{"compound": "tetragonal FePtSn2Ta2", "space_group": "#122", "system": "B incorporated on the Sn sublattice, in the growth regime where the defect forms most readily", "method": "r2SCAN with HSE06 band edges", "remark": "further charges may be stable", "defect formation energy at the valence band maximum (q = 0) [eV]": 4.51, "defect formation energy at the valence band maximum (q = -1) [eV]": 4.58}
{"compound": "monoclinic BaO5Se2", "space_group": "#14", "system": "neutral O vacancy, Wyckoff position 4e at (0.12, 0.04, 0.16), O-rich limit", "method": "DFT (r2SCAN)", "unrelaxed defect formation energy [eV]": 2.51, "net magnetic moment change Δμ [Bohr magnetons]": 0.0}
{"compound": "orthorhombic O13P4Y2(100) surface", "space_group": "#20", "system": "top layer a half layer of O, then 2 O (out of PO2), a half layer of Y2P2O4, P (out of PO2), a half layer of O and O", "method": "DFT (r2SCAN)", "occupied surface-state energy relative to the VBM [eV]": 1.04, "offset of the empty surface band minimum below the bulk CBM [eV]": 0.11, "direction-averaged surface stress (tensile positive) [N/m]": 0.8}
{"compound": "monoclinic AgO(111) surface", "system": "top layer O, then 2 Ag", "method": "DFT (r2SCAN)", "WF [eV]": 5.88}
{"compound": "cubic Cd7Te8Zn(110) surface", "space_group": "#216", "system": "top layer Te, then Cd4Te2 and, on the other side, top layer Cd3ZnTe4, then Te", "method": "r2SCAN+rVV10", "average surface energy [J m-2]": 0.37, "mean surface stress (fxx + fyy)/2 (tension positive) [N/m]": 0.3}
{"compound": "CaMg2Bi2", "space_group": "P-3m1", "system": "interstitial Bi, in the growth that favours it most", "method": "r2SCAN+rVV10 with HSE06 band edges", "remark": "further charges may be stable", "energy of defect formation with the Fermi level at the gap centre [eV]": 2.78}
{"compound": "monoclinic BiInO3(110) surface", "space_group": "#15", "system": "top layer a half layer of In, then O, from the bulk band edges", "method": "hybrid DFT (HSE06)", "ionisation energy [eV]": 6.48}
{"compound": "Sr2ZnN2", "space_group": "I4/mmm", "system": "interstitial N", "method": "hybrid DFT (HSE06)", "E(+/0) - E_VBM [eV]": 0.62, "E_CBM - E(+/0) [eV]": 1.05, "E(0/-) - E_VBM [eV]": 1.25, "E_CBM - E(0/-) [eV]": 0.42}
{"compound": "211 MAX phase AlCV2", "system": "dilute Zn impurity", "method": "DFT (r2SCAN)", "remark": "it replaces Al", "solution energy at the solubility limit [eV]": -0.05, "relaxation volume ΔV_rel [Å³ per solute atom]": -0.7}
{"compound": "monoclinic MgP4", "space_group": "#14", "system": "P vacancy, 4e Wyckoff site, (x, y, z) = (0.4, 0.61, 0.1)", "method": "r2SCAN with HSE06 band edges", "unpaired-spin count for q = +1": 0.00, "unpaired-spin count for q = 0": 1, "unpaired-spin count for q = -1": 0.00}
{"compound": "monoclinic HfO2", "space_group": "#14", "system": "Sr incorporated on the Hf sublattice adjacent to In incorporated on the Hf sublattice", "method": "hybrid DFT (HSE06)", "remark": "the host may rearrange around In_Hf–Sr_Hf(+2); the host may rearrange around In_Hf–Sr_Hf(0)", "E(2+/0) - E_VBM [eV]": 0.22, "E_CBM - E(2+/0) [eV]": 5.46}
{"compound": "tetragonal AgInMg2Se4", "space_group": "#121", "system": "N incorporated on the Se sublattice, in the growth regime where the defect forms most readily", "method": "r2SCAN+rVV10 with HSE06 band edges", "remark": "further charges may be stable", "defect formation energy at the valence band maximum (q = +1) [eV]": 3.93, "defect formation energy at the valence band maximum (q = 0) [eV]": 3.56, "defect formation energy at the valence band maximum (q = -1) [eV]": 4.21}
{"compound": "hexagonal AsBaLi", "space_group": "#187", "system": "Eu incorporated on the Li sublattice, in the growth regime where the defect forms most readily", "method": "r2SCAN+rVV10 with HSE06 band edges", "remark": "further charges may be stable", "energy of defect formation with the Fermi level at the gap centre [eV]": 1.04}
{"compound": "tetragonal F2O3Sr2Ti", "space_group": "#129", "system": "Sr vacancy, multiplicity 2, Wyckoff letter c, fractional position 0.25, 0.25, 0.4", "method": "DD-RSH-CAM", "E(0/-) - E_VBM [eV]": 1.62, "E_CBM - E(0/-) [eV]": 4.52, "E(-/2-) - E_VBM [eV]": 1.94, "E_CBM - E(-/2-) [eV]": 4.21}
{"compound": "monoclinic Cd2HgS3(13-3) surface", "space_group": "#9", "system": "top layer Cd2HgS3, then Cd2HgS3, from the bulk band edges", "method": "r2SCAN+rVV10", "ionisation energy [eV]": 6.14}
{"compound": "orthorhombic Al2B3HO8(001) surface", "space_group": "#62", "system": "top layer O, then 2 Al", "method": "DFT (r2SCAN)", "outward shift δz of outer O atoms with respect to mid-slab [angstrom]": -1.42}